DFT results

According to DFT-r2SCAN, PON [I2<sub>1</sub>2<sub>1</sub>2<sub>1</sub>, orthorhombic] has a one-dimensional r.m.s. amplitude of vibration of phosphorus atoms at 0 K of 0.039 Å, a one-dimensional r.m.s. amplitude of vibration of oxygen atoms at 0 K of 0.054 Å and a one-dimensional r.m.s. amplitude of vibration of nitrogen atoms at 0 K of 0.055 Å.

According to r2SCAN+rVV10, Zn2Sn2Sb3P [C2] has a one-dimensional r.m.s. amplitude of vibration of zinc atoms at 0 K of 0.049 Å, a one-dimensional r.m.s. amplitude of vibration of tin atoms at 0 K of 0.040 Å, a one-dimensional r.m.s. amplitude of vibration of antimony atoms at 0 K of 0.040 Å and a one-dimensional r.m.s. amplitude of vibration of phosphorus atoms at 0 K of 0.051 Å.

According to DFT-r2SCAN, SrCrTeO<sub>6</sub> [P312, trigonal] has a one-dimensional r.m.s. amplitude of vibration of strontium atoms at 0 K of 0.042 Å, a one-dimensional r.m.s. amplitude of vibration of chromium atoms at 0 K of 0.038 Å, a one-dimensional r.m.s. amplitude of vibration of tellurium atoms at 0 K of 0.031 Å and a one-dimensional r.m.s. amplitude of vibration of oxygen atoms at 0 K of 0.056 Å.

According to r2SCAN+rVV10, Tl<sub>3</sub>AsSe<sub>3</sub> [R3m, rhombohedral] has a one-dimensional r.m.s. amplitude of vibration of thallium atoms at 0 K of 0.049 Å, a one-dimensional r.m.s. amplitude of vibration of arsenic atoms at 0 K of 0.047 Å and a one-dimensional r.m.s. amplitude of vibration of selenium atoms at 0 K of 0.054 Å.

At the r2SCAN+rVV10 level, Zn5Te4S [Imm2] shows a one-dimensional r.m.s. amplitude of vibration of zinc atoms at 0 K of 0.049 Å, a one-dimensional r.m.s. amplitude of vibration of tellurium atoms at 0 K of 0.039 Å and a one-dimensional r.m.s. amplitude of vibration of sulfur atoms at 0 K of 0.051 Å.

At the r2SCAN+U level, Ga<sub>2</sub>CrVO<sub>6</sub> [R3, rhombohedral] shows a one-dimensional r.m.s. amplitude of vibration of gallium atoms at 0 K of 0.036 Å, a one-dimensional r.m.s. amplitude of vibration of chromium atoms at 0 K of 0.035 Å, a one-dimensional r.m.s. amplitude of vibration of vanadium atoms at 0 K of 0.036 Å and a one-dimensional r.m.s. amplitude of vibration of oxygen atoms at 0 K of 0.051 Å.

At the DFT-r2SCAN level, Sr<sub>2</sub>MnZrS<sub>5</sub> [Cmc2<sub>1</sub>, orthorhombic] shows a one-dimensional r.m.s. amplitude of vibration of strontium atoms at 0 K of 0.046 Å, a one-dimensional r.m.s. amplitude of vibration of manganese atoms at 0 K of 0.052 Å, a one-dimensional r.m.s. amplitude of vibration of zirconium atoms at 0 K of 0.041 Å and a one-dimensional r.m.s. amplitude of vibration of sulfur atoms at 0 K of 0.053 Å.

According to r2SCAN+U, MnSnO<sub>4</sub> [Cmmm, orthorhombic] has a one-dimensional r.m.s. amplitude of vibration of manganese atoms at 0 K of 0.034 Å, a one-dimensional r.m.s. amplitude of vibration of tin atoms at 0 K of 0.029 Å and a one-dimensional r.m.s. amplitude of vibration of oxygen atoms at 0 K of 0.053 Å.